When gaseous RuOI⁻ (quintet, anion of: iodooxoruthenium) is calculated with PBE0-D3(BJ)//ωB97X-D3(BJ), the E_el(S = 1) − E_el(S = 2) is 0.44 eV.
We ran r²SCAN-D4//ωB97X-D3(BJ) on gaseous MoF2Cl⁻ (quintet, anion of: chlorodifluoromolybdenum) and found that its E_el(S = 1) − E_el(S = 2) is 0.46 eV.
We ran ωB97M-V//ωB97X-D3(BJ) on gaseous FeI(CO)3⁺ (quintet, cation of: tricarbonyliodoiron) (remark: a ground state's spin is unsure) and found that its E_el(S = 1) − E_el(S = 2) is 0.32 eV.
We ran r²SCAN-D4//ωB97X-D3(BJ) on gaseous V(SH)2⁻ (quintet, anion of: bis(sulfanyl)vanadium) (remark: the triplet is spin-contaminated, so the true gap may differ much) and found that its E_el(S = 1) − E_el(S = 2) is 0.50 eV.